DFT results

| compound | space group | case | theory | remark | result |
|---|---|---|---|---|---|
| Si | Fd-3m | ordered alloy with Ge on 1 of 2 Si sites, neutral SiGe cell of symmetry F-43m, in tension along [111], other stresses relaxed | r²SCAN | - | lateral strain normal to both the tensile axis and [1-10] at 1% elongation -0.1 %; lateral strain normal to both the tensile axis and [1-10] at 2.5% elongation -0.3 %; lateral strain normal to both the tensile axis and [1-10] at 5% elongation -0.6 %; lateral strain normal to both the tensile axis and [1-10] at 7.5% elongation -0.8 %; lateral strain normal to both the tensile axis and [1-10] at 10% elongation -1.0 %; lateral strain normal to both the tensile axis and [1-10] at 12.5% elongation -1.1 % |
| reaction MoCp(CO)(NO)* → Mo(CO)(NO)* + (Cp)* on Mo(110) | - | - | harmonic transition-state theory on RPBE//rev-vdW-DF2 | a much lower path may exist; an earlier saddle may be higher; no saddle, and the path may rise further | lg(k_fwd/s⁻¹) at 200 °C -12.2; lg(k_fwd/s⁻¹) at 300 °C -7.9; lg(k_fwd/s⁻¹) at 400 °C -4.9; log10 kb (s⁻¹ per site, unit coverages) at 300 °C -2.9 |
| the reaction Ir(EtCp)(chd)(g) + 29/2 O2(g) → Ir(s) + 13 CO2(g) + 11/2 H2(g) + 3 H2O(g) | - | chd: 1,3-cyclohexadiene | rev-vdW-DF2 | this method missed its lab check, putting depositions too far uphill | electronic energy change of the reaction, ΔE -58.74 eV; ΔG at 200 °C with each gas at 1 bar -62.71 eV; ΔG at 300 °C with each gas at 1 bar -63.41 eV; ΔG at 400 °C with each gas at 1 bar -64.13 eV |
| cubic gallium phosphide | - | interstitial Zn atom | r²SCAN | this charge state isn't settled | Bader charge of the Zn atom in charge state +2 0.76 e |
| aqueous cleavage of the Si-H bond of Si(SiH3)3-H (a cluster model of silicon) by F⁻ with NH4⁺ | - | reactants plus 3 explicit H2O, preformed etchant complex conc. 1 M, associative mechanism | B3LYP-D4/C-PCM | this method missed its lab check | Gibbs energy change at 25 °C on going from the structure at the foot of the ωB97M-V barrier to the one at its top 113.1 kJ/mol |
| reduced-density amorphous InGaZnO4 (ρ = 5.53 g cm⁻³) | - | O atom (bonded to 2 Ga and 1 Zn at 1.86 to 1.92 Å), defect-free, melt-quenched sample 3 | HSE06 on r2SCAN geometries | such values missed their lab check; a learned potential made the glass | ¹⁷O quadrupolar coupling constant C_Q 4.87 MHz |
| bare Ru(0001) vs. amorphous Si3N4 (4.3 nm⁻² NH2, 4.3 nm⁻² NH) | - | initial uptake of bis(ethylcyclopentadienyl)ruthenium after the inhibitor CF3COOH (100 Pa; a full layer wherever it stays), 10 Pa precursor partial pressure | transition-state theory on rev-vdW-DF2//r2SCAN+rVV10 (no better than guessing on published processes) | this method missed its lab check on sticking probabilities; first steps on ideal surfaces, not a film's selectivity; one patch of a glass that a learned potential made; the slab has a lower form; this approach missed its lab check on selectivity; uptake on Si3N4 may be too high | log10[uptake rate on Ru(0001) / uptake rate on Si3N4] at 150 °C -4.4 |
| interstitial C at the Σ9 (221)[1-10] symmetric tilt grain boundary in CsCl-type RuAl | - | 0.80 nm² per solute atom | r²SCAN | not checked against measurements | solute-induced change in the work of separation per solute atom in the Rice-Wang model, lowest-energy site on either fracture surface (negative = embrittling) -0.40 eV; change in the Griffith work of interfacial separation due to the solute (most stable site on either fracture surface) -0.08 J m-2; E(solute at its most stable site on either fracture surface) − E(solute on an interstitial site in bulk RuAl) -1.37 eV |